Mn2Bi (P4/nmm, tetragonal)
functional: HSE06
remark: not the ground state
lowest q = 0 optical phonon frequency ν_opt (minus sign if imaginary): 46.31 cm^-1

Ag4OSe (P4mm, tetragonal)
functional: PBEsol
cell volume per atom: 20.2 Å³ per atom

Sr2HgO2Cl2 (C2/m, monoclinic)
functional: PBEsol
lowest q = 0 optical phonon frequency ν_opt (minus sign if imaginary): 38.73 cm^-1
mean electronic dielectric constant ε∞: 3.615
long-wavelength refractive index n∞ averaged over polarisation directions: 1.901

YZnGa5 (P4/mmm, tetragonal)
functional: SevenNet-0 (machine-learned potential)
K0: 54 GPa

BaScSiF (P4/nmm, tetragonal)
functional: r2SCAN+D3(BJ)-ATM+SOC
ΔEf: -1.95 eV per atom

ScGa2AlN4 (R-3m, rhombohedral)
functional: PBEsol on HSE06 bands with spin–orbit coupling
electron mobility averaged over all directions at 300 K: 162.2 cm2/V·s
basal-plane electron mobility at 300 K: 170.0 cm2/V·s
electron mobility along the c axis at 300 K: 146.7 cm2/V·s

LiAlI4 (I-4, tetragonal)
functional: r²SCAN
lowest q = 0 optical phonon frequency ν_opt (minus sign if imaginary): 31.12 cm^-1

Y2Si3Ge (C2221, orthorhombic)
functional: PET-OMAD-S (machine-learned potential)
G_VRH: 25.59 GPa
VRH Young's modulus: 69.50 GPa
maximum phonon frequency at Γ (simulation cell): 428.2 cm^-1
mixing enthalpy with respect to I41/amd YSi2 and I41/amd YGe2: 10.45 meV atom⁻¹
Poisson's ratio (Voigt–Reuss–Hill average): 0.358
polycrystalline longitudinal sound velocity: 4.914 km s⁻¹

CaHgO2 (R-3m, rhombohedral)
functional: WC
ΔEf: -1.88 eV per atom

zincblende ZnS (F-43m, cubic)
functional: PBEsol+D3
calculated energy gap: 2.20 eV
measured: band gap 3.8 eV (zincblende, direct)

Ba2ZnO2Br2 (C2/m, monoclinic)
functional: r²SCAN
mean electronic dielectric constant ε∞: 3.519
long-wavelength refractive index n∞ averaged over polarisation directions: 1.876

SnGe4Si (Imm2, orthorhombic), under 3 GPa pressure
functional: HSE06
remark: without LO-TO splitting
highest optical phonon frequency at Γ: 397 cm^-1